DFT results

RhSi on Si(111), with segregated W | DFT-r2SCAN | interface energy 1.09 J/m²
Pna21 CdP2(100) on P212121 GeF2(100) | r2SCAN+rVV10 | work of separation 0.49 J/m² | shortest distance across 2.26 Å | interface dipole -0.36 eV
crystalline W3Tl on amorphous Al2O3 with 4.5 O/nm² between them | r2SCAN with HSE06 band edges (remark: a learned potential made the glass; doubtful) | hole barrier 3.807 eV
interfacial Se_Ge or Se_Si defect in the Ge/Si(111) heterostructure, 1.95×10¹⁴ per cm² | DFT-r2SCAN | segregation energy (from the interior of Si) 0.02 eV | segregation energy (from the interior of Ge) -0.18 eV | partition energy (inside Ge less inside Si) 0.20 eV
Nb3Pt(111)/Tc(0001) | r2SCAN+rVV10 | work of separation 4.64 J/m² | shortest distance across 2.58 Å | contact potential -0.75 eV
P-3m1 Cs2PtC2(10-10) on Pca21 ZrO2(210) | r2SCAN+rVV10 with HSE06 band edges | valence offset (film less substrate) 2.83 eV | conduction offset (film less substrate) -1.16 eV
KTaO3–LaGa0.5Sc0.5O3 heterointerface on SrHf0.5Ti0.5O3(001) | a dielectric-dependent hybrid with spin–orbit coupling (remark: this method failed a lab check: barrier for electrons) | electron barrier from the first layer into the second 2.825 eV
VRh3/β-Ga2O3(100) Schottky contact | DFT-r2SCAN | interface energy 2.43 J/m²